Calculated properties

- titanium dioxide in No. 5, Cl incorporated on the O sublattice (ClO) (site 3 of 5), 1 out of 16: SevenNet-l3i5 (machine-learned potential) substitution energy 2.0 eV
- TiHfSe4 in No. 164, S incorporated on the Se sublattice (SSe) (next to 3 Ti), 1 out of 16: r²SCAN+D3(BJ) substitution energy -0.3 eV
- InGa2N3 in P63mc, Mg substituting for Ga (site 1 of 2), 1 in 12: GGA-PBE substitution energy 0.6 eV
- NbHfCN in No. 156, S incorporated on the N sublattice (SN), 1 out of 9: GGA-PBE (remark: doubtful: it includes the strain energy of another functional's geometry) substitution energy 2.3 eV
- W3Mo4 in R3m, Ta substituting for W (next to 4 Mo and 4 W), 1 in 12: rVV10 (remark: doubtful: it includes the strain energy of another functional's geometry) substitution energy -0.5 eV
- Ti3NbC4 in No. 166, P incorporated on the C sublattice (PC) (next to 6 Ti), 1 out of 16: SCAN (remark: doubtful: it includes the strain energy of another functional's geometry) substitution energy 1.1 eV
- Ni3CoSi8 in No. 221, Ru incorporated on the Ni sublattice (RuNi), 1 out of 12: GGA-PBEsol (remark: doubtful) substitution energy -0.5 eV
- HfZrSi2O8 in I-4m2, Ti substituting for Si (site 1 of 2), 1 in 6: LAK (remark: doubtful: it includes the strain energy of another functional's geometry) substitution energy 0.2 eV
- TaHf3Se7Te in No. 156, Sb incorporated on the Ta sublattice (SbTa), 1 out of 4: r2SCAN meta-GGA (remark: doubtful: it includes the strain energy of another functional's geometry) substitution energy 1.3 eV
- Ti2ZrHfN4 in No. 119, Mo incorporated on the Ti sublattice (MoTi) (site 1 of 2), 1 out of 8: PW91 (remark: doubtful: it includes the strain energy of another functional's geometry) substitution energy 2.9 eV
- ruthenium(III) bromide in No. 193, I incorporated on the Br sublattice (IBr), 1 out of 18: PET-MAD-S 1.6 (machine-learned potential) (remark: doubtful: it includes the strain energy of another functional's geometry) substitution energy 0.3 eV
- Hg2Cd4SSe5 in No. 156, P incorporated on the Se sublattice (PSe) (site 5 of 5), 1 out of 15: PW91 (remark: doubtful: it includes the strain energy of another functional's geometry) substitution energy 1.9 eV
- TaMoS2Se2 in P-6m2, Re substituting for Ta, 1 in 4: PET-OMat-S (machine-learned potential) (remark: doubtful: it includes the strain energy of another functional's geometry) substitution energy 1.1 eV
- rutile tin dioxide in No. 136, Al incorporated on the Sn sublattice (AlSn), 1 out of 8: GGA-PBEsol substitution energy -1.2 eV
- ZrTiSi2 in Pmn21, Bi substituting for Si (next to 2 Si, 4 Ti and 3 Zr), 1 in 16: PET-OMAD-S (machine-learned potential) substitution energy 2.9 eV
- WMoSe4, P substituting for Se (next to 2 Mo and 1 W) in a sheet, 1 in 24: GGA-PBEsol (remark: doubtful) substitution energy 1.5 eV
- Ge3Si7 in No. 5, Sn incorporated on the Ge sublattice (SnGe) (site 1 of 2), 1 out of 9: GGA-PBE substitution energy 0.5 eV
- AgGaSeS in P-4, Hg substituting for Ga (next to 4 S), 1 in 8: SevenNet-l3i5+D3(BJ) (machine-learned potential) substitution energy 1.9 eV
- CuCr2Se4 in I41/amd, Al substituting for Cu, 1 in 4: GGA-PBE substitution energy -1.2 eV
- ZnBa2TeO6 in No. 139, Y incorporated on the Ba sublattice (YBa), 1 out of 6: PET-OMat-S (machine-learned potential) substitution energy -0.9 eV
- zinc-blende ZnSe in F-43m, Au substituting for Zn, 1 in 16: DFT-LDA (remark: doubtful: it includes the strain energy of another functional's geometry) substitution energy 2.7 eV
- ZrGe3Si2N8 in No. 44, Bi incorporated on the Ge sublattice (BiGe) (6-fold site), 1 out of 6: GGA-PBEsol (remark: doubtful: it includes the strain energy of another functional's geometry) substitution energy 4.5 eV
- Cd4ZnS3Se2 in Cm, As substituting for S (site 1 of 3), 1 in 9: GGA-PBEsol substitution energy 2.3 eV
- AlGa3In2As6 in No. 6, Cd incorporated on the Ga sublattice (CdGa) (site 1 of 3), 1 out of 6: PET-OMat-S (machine-learned potential) substitution energy 0.9 eV